Computed values

r²SCAN+SOC predicts that SrIr5Zn7 [C2] has a N(E) within ~0.4 eV of E_F of 0.545 states/eV per atom. r2SCAN gives the (101) surface of Cr2CoB2 [P4/mbm] (7.8 Å film) a N(E) within ~0.2 eV of E_F of 0.523 states/eV per atom, a spin polarisation of the electronic states near the Fermi level of 48.04 % and a largest local spin magnetic moment μ_spin of 3.127 μ_B. PET-MAD-S 1.6 (machine-learned potential) predicts that CaIrP [P213] has an isotropic aggregate V_P of 4.356 km/s, a transverse sound velocity v_t of the polycrystalline aggregate of 1.766 km/s and a Debye temperature from elastic constants of 220.6 K. MACE-MPA-0 (machine-learned potential) predicts that Ti2Co3Cu3 [Fmmm] has a V/N of 12.1 Å³/atom. r²SCAN+SOC gives MgAuZn2(100) [I-4m2] (thickness t = 10.1 Å) a N(E) within ~0.2 eV of E_F of 0.310 states/eV per atom. r2SCAN predicts that Pd12Zn3Bi [P4/mmm] has a N(E) within ~0.4 eV of E_F of 0.726 states/eV per atom. HSE06 predicts that Sr2In2O5(100) [C2/m] (thickness t = 9.6 Å) has a surface energy of 0.57 J/m². r2SCAN predicts that Ta5Mo [C2/m] has a N(E) within ~0.2 eV of E_F of 1.085 states/eV per atom. PBEsol gives selenium incorporated on the sulfur sublattice (Se_S) (site 2 of 2) in ordered Cd0.5Hg0.5S [Pna21] (substituted fraction x = 1/16) an energy of substitution of 0.10 eV. PBEsol predicts that CaZn3Ga(100) [I4mm] (thickness t = 4.2 Å) has a N(E) within ~0.2 eV of E_F of 0.683 states/eV per atom. GFN1-xTB (tight binding) gives the neutral selenium vacancy (V_Se) (site 2 of 4) in NbWMo2Se8 [Imm2] (24-atom supercell) (remark: doubtful: the cell's symmetry or starting geometry may have kept it from a lower structure) a N(E) within ~0.4 eV of E_F of 0.472 states/eV per atom. MACE-MPA-0+D3(BJ) (machine-learned potential) predicts that the neutral oxygen self-interstitial (O_i) in high-pressure hexagonal dilithium carbonate (36-atom cell, μ_i = μ_i(pure element)) has a formation energy E_f of 2.74 eV. vdW-DF2 predicts that Fe2ZnAl(100) [I-4m2] (thickness t = 7.2 Å) has a N(E) within ~0.2 eV of E_F of 0.719 states/eV per atom, a spin polarisation of the electronic states near the Fermi level of -50.40 % and a largest local spin magnetic moment μ_spin of 2.543 μ_B. r²SCAN+SOC predicts that molybdenum incorporated on the tantalum sublattice (Mo_Ta) in Ti2TaRuAl4 [Pmm2] (substituted fraction x = 1/4) has a N(E) within ~0.4 eV of E_F of 0.623 states/eV per atom. r2SCAN gives GaBiTe2(10-10) [R-3m] (thickness t = 7.6 Å) an electron affinity (EA) of 4.20 eV. PBEsol predicts that CaMg3C6 [Pm] has a V/N of 13.5 Å³/atom. r2SCAN gives VB (vanadium monoboride) [Pnma] a B_0 of 287 GPa. r2SCAN predicts that ordered Ba0.8Sr0.2Zn(110) [P4/mmm] (thickness t = 8.4 Å) has a mean NN distance of 3.381 angstrom, a z_max − z_min of the slab's atomic positions of 5.838 angstrom and a shortest nearest-neighbor distance of 3.211 angstrom. SCAN+rVV10 predicts that a (001) film of CrIr2 (thickness ≈ 8 Å, indexed as {0001} in the underlying hexagonal cell, Au substituted for the outermost Ir) (remark: doubtful) has an electron work function of 5.32 eV. vdW-DF3-opt2 predicts that mercury incorporated on the gold sublattice (Hg_Au) (site 1 of 4) in Mg2Au9Zn [P4/mmm] (substituted fraction x = 1/18) (remark: doubtful: it includes the strain energy of another functional's geometry) has an energy of substitution of 0.50 eV. PET-OMat-S (machine-learned potential) predicts that Ca2Ag2Zn [C2/m] has a V/N of 24.4 Å³/atom. HISS predicts that VCu2(110) [I4/mmm] (thickness t = 8.8 Å) (remark: doubtful: it includes the strain energy of another functional's geometry) has a surface energy of 1.93 J/m². MACE-MPA-0 (machine-learned potential) predicts that Ta3NbNi4 [I4mm] has a ΔH_f of -0.21 eV atom⁻¹. r²SCAN+SOC predicts that simple cubic polonium has a N(E) within ~0.2 eV of E_F of 0.582 states/eV per atom and a Fermi velocity averaged over the Fermi surface of 11.71 10⁵ m/s.